First-principles data

PbZrO3 (PZO) in Pnma, +1% strain applied along the [010] axis | DFT (PBE) (remark: doubtful) | hole effective mass (harmonic mean over directions) 0.836 m₀